Calculated properties

1. Si-Si oxidation in SiH2(SiH3)-SiH3 (Si cluster model) by aqueous H2O2 + HCl, concerted oxidation pathway, 3 extra explicit waters, 1 mol L⁻¹ pre-associated etchant: ωB97M-V/SMD//B3LYP-D4 (remark: this method missed its lab check) electronic energy of the transition state relative to the separated reactants (2 Si-O bonds form, Si-Si breaks, O-O breaks and 2 H transfers) 83.3 kJ/mol